transition-state theory on r2SCAN+rVV10 predicts that (cyclopentadienyl)tris(dimethylamido)hafnium adsorbed on a full inhibitor layer of pivalic acid (bound by tBuCOOH + OH* → C5H9O2* + H2O; 3.3 per nm²), less one molecule per cell, on a-HfO2 with a surface OH coverage of 6.7 per nm² (A = 1.19 nm² per cell) (remark: not checked against measurements; one patch of a glass that a learned potential made; with estimated vibrations) has an Arrhenius activation energy of molecular desorption at 250 °C of 0.97 eV, a base-10 logarithm of the Arrhenius A factor for non-dissociative desorption in s⁻¹ at 250 °C of 19.1, a 150 °C rate constant for desorption as the intact molecule, as log10(k/s⁻¹) of 7.6, a 250 °C rate constant for desorption as the intact molecule, as log10(k/s⁻¹) of 9.8 and a 350 °C rate constant for desorption as the intact molecule, as log10(k/s⁻¹) of 11.3.
transition-state theory on ωB97M-V//r2SCAN+rVV10 predicts that 3-hexyne adsorbed on amorphous SiO2 with 4.1 OH per nm² (1.45 nm² cell) (remark: not checked against measurements; one patch of a glass that a learned potential made; the slab has a lower form) has an Arrhenius activation energy of molecular desorption at 250 °C of 0.74 eV, a 150 °C rate constant for desorption as the intact molecule, as log10(k/s⁻¹) of 7.6, a 250 °C rate constant for desorption as the intact molecule, as log10(k/s⁻¹) of 9.3, a 350 °C rate constant for desorption as the intact molecule, as log10(k/s⁻¹) of 10.4 and a 450 °C rate constant for desorption as the intact molecule, as log10(k/s⁻¹) of 11.2.